DFT results

[HSE] near-interface oxygen vacancy in a-HfO2/a-In2O3, 5.4 Å from interface 1 on the amorphous HfO2 side (remark: one site in one model; one charge is only metastable; this method missed its lab check): ε(+1/0) − E_VBM, a-In2O3 = 2.97 eV